* p(2×1)-O/Mo(110) (0.5 ML, threefold hollow), C atom (bonded to N and 2 C; one of 2 alike) of intact adsorbed benzotriazole, surface concentration Γ = 0.89 nm⁻²: PBEsol ΔSCF on r2SCAN+rVV10 geometries (remark: not checked against measurements) core-level C 1s binding-energy shift (relative to C bonded to N and 2 C in gaseous benzotriazole, a mean over 2 such atoms, after adding the adsorbate-free surface's work function) -0.70 eV
* MgZn7Se8 (#216), ruthenium substitutional on zinc (RuZn), chemically ordered alloy, 4b site, 4 Se neighbors, mean bond length 2.47 Å: DD-RSH-CAM zero phonon line (hole capture at charge -1) 2.35 eV, relaxation energy (hole capture at charge -1) 0.18 eV, mean phonon energy (hole capture at charge -1) 27 meV, lower bound on the Huang Rhys factor (hole capture at charge -1) 6.8, classical barrier to nonradiative capture (hole capture at charge -1) 6.54 eV, emission peak if radiative (hole capture at charge -1) 2.17 eV